Simulation summary

| Compound | System | Method | Remark | ¹⁷O quadrupolar coupling constant C_Q [MHz] | Electric-field-gradient (EFG) asymmetry η |
|---|---|---|---|---|---|
| amorphous In-Ga mixed oxide with a molar In-to-Ga ratio of 2:1 | O atom (bonded to 1 In and 2 Ga at 1.86 to 2.17 Å), defect-free, quenched sample 8 | r2SCAN | such values missed their lab check; a learned potential made the glass; the sign means little, as η is near 1 | -4.89 | 0.95 |